PET-OMat-S (machine-learned potential) run on TiAu2Cd (space group No. 225) finished: bulk modulus K = 121 GPa